DFT (LDA) predicts that TiO2:Hf (rutile, 5 Hf_Ti in 8 f.u.) (one quasi-random cell, stress-free, space group Imm2, the ideal rutile cell's axes a ≤ b) (remark: not checked against measurements; the cell is polar, so this may be a frozen ferroelectric's response; undoped rutile TiO2 comes out much too soft; includes local shifts around the defects) has an ionic contribution to the polarization based on formal charges of 8.9 μC/cm2. harmonic transition-state theory on RPBE//rev-vdW-DF2 gives the reaction CH2CHC(O)CHCHCHC* → CH2CHC(O)CHCCHC* + H* on Rh(111) a lg(k_fwd/s⁻¹) at 200 °C of 7.4, a lg(k_fwd/s⁻¹) at 300 °C of 8.4, a lg(k_fwd/s⁻¹) at 400 °C of 9.2 and a log10(k_rev/s⁻¹) at 300 °C, per site at unit coverages of 8.2.